- cubic CrKNa2F6 (space group Fm-3m): PBEsol net magnetic moment μ 0.3 Bohr magnetons per atom